First-principles data

## amorphous phase of In-Ga-Zn-O with 5:1:6 cation stoichiometry, In atom (with a share of the trapped electrons; neighbours O at 2.22, 2.27, 2.31 and 2.62 Å; nearest metal Zn at 2.91 Å; 2.6 Å from the defect) at an O vacancy holding one H (charge -1; as H on metal; the missing O was bonded to 4 In; nearest metals In at 1.7 Å, In at 2.2 Å, In at 2.3 Å, In at 2.6 Å and In at 3.7 Å)
HSE06 on r2SCAN geometries results
remark: such values missed their lab check, which had only other elements; a learned potential made the glass; it may ionize in a larger cell; metals trap two of the electrons, and in HSE06 such forms are almost never as stable as charge +1; the sign means little, as η is near 1
C_Q(¹¹⁵In): 164 MHz
EFG asymmetry parameter η: 0.91

## isolated Cu atom dissolved in low-density a-SiO₂, charge state 0, averaged over the lowest-energy site in each cell
PBEsol on r2SCAN geometries results
remark: not checked against measurements; the glass is a bond-switching model
dissolution energy relative to bulk Cu: 3.62 eV
solution energy relative to an isolated Cu atom: -0.46 eV